{"formula": "SnSe", "sg": "Pnma", "xc": "derived from a calculation of effective masses (r²SCAN on HSE06+D3's structure, without spin-orbit coupling)", "r²SCAN mean in-plane hole mass [m_e]": 0.12}
{"formula": "RbBaYF6", "sg": "P-6", "case": "temperature: 300", "xc": "Boltzmann equation in PET-MAD, on a structure that the potential relaxed and DFT didn't", "wave-like tunneling fraction of κL at room temperature from the Boltzmann transport equation with a machine learning potential [%]": 15, "MLIP-BTE ratio of four-phonon to total scattering for heat-conducting modes at room temperature [%]": 10, "phonon mean free path at 50% cumulative lattice thermal conductivity at room temperature (BTE, machine-learning potential) [nm]": 8.9}
{"formula": "NaAl5Ti2O12", "sg": "Pbam", "xc": "DFT-r2SCAN", "formation energy [eV/atom]": -3.23}
{"formula": "ZnSb2O6", "sg": "P42/mnm", "xc": "r²SCAN+rVV10", "max. Brillouin FOM (n⁷p²/ρv) [10⁻⁹ m² s/kg]": 209.1, "mean refractive index change per unit pressure [10⁻³ per GPa]": -4.25, "stress-optical constant C_max [per TPa]": 7.3, "maximum acousto-optic figure of merit M2 for longitudinal waves [10⁻¹⁵ s³/kg]": 3.41}
{"formula": "Cs2KBi", "sg": "P63/mmc", "xc": "DFT-r2SCAN", "computed energy gap [eV]": 0.34}
{"formula": "In3ICl2", "sg": "P21/m", "xc": "r²SCAN+rVV10", "magnetic moment [μB per atom]": 0.00}
{"formula": "Na2LiI3", "sg": "Cmc21", "xc": "r²SCAN+rVV10", "remark": "without LO-TO splitting", "highest phonon wavenumber at q = 0 (without LO–TO splitting) [cm^-1]": 284}
{"formula": "Li2AgBiBr6", "sg": "C2", "xc": "r²SCAN+rVV10", "formation energy [eV/atom]": -1.10}
{"formula": "SrIr2", "sg": "Fd-3m", "xc": "DFT-r2SCAN", "formation energy [eV/atom]": -0.33}
{"formula": "CaCuSi", "sg": "P63/mmc", "xc": "isotropic Eliashberg theory in PBEsol", "isotropic Migdal–Eliashberg critical temperature [K]": 0.8}
{"formula": "Ba2LaN2Cl", "sg": "P-3m1", "xc": "DFT-r2SCAN", "electronic dielectric constant": 5.99}
{"formula": "Pb(OH)Br", "sg": "P63mc", "xc": "DFT-r2SCAN", "volume per atom [Å³ per atom]": 20.3}